DFT results

Formula & Space group & Method & Result \\
\hline
Ag1 K3 S2 & R-3c, no. 167 & r²SCAN+rVV10 & potassium electric field gradient (V$_{zz}$) 1.49 ×10²¹ V/m²; asymmetry parameter of the electric field gradient at K 0.59; size of the K NMR quadrupolar coupling C$_Q$ 2.17 MHz; highest NQR transition frequency for K 1.14 MHz; silver electric field gradient (V$_{zz}$) -26.3 ×10²¹ V/m²; asymmetry parameter of the electric field gradient at Ag 0.00 \\
Ag1 Sn1 Zr1 & P6$_3$mc, no. 186 & DFT (r2SCAN) & tin electric field gradient (V$_{zz}$) 4.54 ×10²¹ V/m²; asymmetry parameter of the electric field gradient at Sn 0.00 \\
Ca1 Cl5 Ge1 Tl1 & C2/c, no. 15 & r²SCAN+rVV10 & thallium electric field gradient (V$_{zz}$) 7.34 ×10²¹ V/m²; asymmetry parameter of the electric field gradient at Tl 0.08; calcium electric field gradient (V$_{zz}$) 2.09 ×10²¹ V/m²; asymmetry parameter of the electric field gradient at Ca 0.49; size of the Ca NMR quadrupolar coupling C$_Q$ 2.07 MHz; highest NQR transition frequency for Ca 0.432 MHz \\
Sc4Pd2InGa & R-3m & DFT (r2SCAN) & palladium electric field gradient (V$_{zz}$) 0.28 ×10²¹ V/m²; asymmetry parameter of the electric field gradient at Pd 0.00; size of the Pd NMR quadrupolar coupling C$_Q$ 4.48 MHz; highest NQR transition frequency for Pd 1.34 MHz; indium electric field gradient (V$_{zz}$) -2.69 ×10²¹ V/m²; asymmetry parameter of the electric field gradient at In 0.00 \\
Be2FeF6 & C2/c & r²SCAN+U & beryllium electric field gradient (V$_{zz}$) 0.189 ×10²¹ V/m²; asymmetry parameter of the electric field gradient at Be 0.82; size of the Be NMR quadrupolar coupling C$_Q$ 0.242 MHz; highest NQR transition frequency for Be 0.134 MHz; iron electric field gradient (V$_{zz}$) 20.4 ×10²¹ V/m²; asymmetry parameter of the electric field gradient at Fe 0.22 \\
Mn1 Ni1 Rb2 Se4 & Fddd, no. 70 & r²SCAN+rVV10 & selenium electric field gradient (V$_{zz}$) -13.9 ×10²¹ V/m²; asymmetry parameter of the electric field gradient at Se 0.44 \\
As4 Ba3 Cd2 Li2 & P-3m1, no. 164 & r²SCAN+rVV10 & lithium electric field gradient (V$_{zz}$) 0.35 ×10²¹ V/m²; asymmetry parameter of the electric field gradient at Li 0.00; size of the Li NMR quadrupolar coupling C$_Q$ 0.341 MHz; highest NQR transition frequency for Li 0.170 MHz; cadmium electric field gradient (V$_{zz}$) 1.20 ×10²¹ V/m²; asymmetry parameter of the electric field gradient at Cd 0.00 \\
C4H16Cl2CuN4O8 & P-1 & r²SCAN+U+rVV10 & copper electric field gradient (V$_{zz}$) -7.57 ×10²¹ V/m²; asymmetry parameter of the electric field gradient at Cu 0.20; size of the Cu NMR quadrupolar coupling C$_Q$ 40.3 MHz; highest NQR transition frequency for Cu 20.3 MHz; chlorine electric field gradient (V$_{zz}$) 1.03 ×10²¹ V/m²; asymmetry parameter of the electric field gradient at Cl 0.22 \\
B1 Si1 Ti4 & P4/mcc, no. 124 & DFT (r2SCAN) & boron electric field gradient (V$_{zz}$) 1.34 ×10²¹ V/m²; asymmetry parameter of the electric field gradient at B 0.00; size of the B NMR quadrupolar coupling C$_Q$ 1.32 MHz; highest NQR transition frequency for B 0.658 MHz \\
B4 Ca2 Co2 Ir2 Rh1 & Fmmm, no. 69 & DFT (r2SCAN) & calcium electric field gradient (V$_{zz}$) 3.29 ×10²¹ V/m²; asymmetry parameter of the electric field gradient at Ca 0.87; size of the Ca NMR quadrupolar coupling C$_Q$ 3.24 MHz; highest NQR transition frequency for Ca 0.639 MHz; cobalt electric field gradient (V$_{zz}$) 2.50 ×10²¹ V/m²; asymmetry parameter of the electric field gradient at Co 0.68 \\
Cs1 Se1 Te2 Y1 Zn1 & Cmcm, no. 63 & r²SCAN+rVV10 & zinc electric field gradient (V$_{zz}$) -3.00 ×10²¹ V/m²; asymmetry parameter of the electric field gradient at Zn 0.05; size of the Zn NMR quadrupolar coupling C$_Q$ 8.86 MHz; highest NQR transition frequency for Zn 2.66 MHz; tellurium electric field gradient (V$_{zz}$) 22.0 ×10²¹ V/m²; asymmetry parameter of the electric field gradient at Te 0.13 \\
SrCO3 & C2/m & DFT (r2SCAN) & carbon electric field gradient (V$_{zz}$) 3.11 ×10²¹ V/m²; asymmetry parameter of the electric field gradient at C 0.09 \\